Compound, Symmetry, Case, Method, Result, experiment
L12 Ni3Fe, Pm-3m, "-3% strain along [110], no Poisson relaxation", r2SCAN, net moment 1.31 μB/atom, "unstrained Ni3Fe (Cu3Au type, Pm-3m): saturation moment per atom = 1.2 μB (0 K, ordered state)"
MgCdZn2Se4, P-42m, -, PBEsol, theoretical smallest direct gap 1.256 eV, -
GaAlB3N5, R3m, -, HSEsol, lowest optical phonon at the zone centre (negative if imaginary) 130.8 cm⁻¹, -
copper gallium tungsten oxide CuGaW2O6, R3, (0001) in-plane biaxial strain of -0.8%, r2SCAN, lattice constant a 4.810 Å; lattice constant c 15.48 Å; density 9.586 g/cm³; mean distance to the nearest neighbour 1.960 Å; shortest distance from W to its first shell of neighbours 2.033 Å; longest distance from W to its first shell of neighbours 2.085 Å, -
Pb2Cd2SeTe3, Pm, -, r2SCAN+rVV10, hole mass (harmonic mean over directions) 0.653 m_e, -
BaLi2SiTe3Se, Cm, -, r2SCAN, bulk modulus 29 GPa, -
Ba2OTe, P4/nmm, -, PBEsol, energy of formation -2.27 eV/atom, -
Si2Sb2Te3Se3, P1, -, rVV10, volume 30.3 Å³/atom, -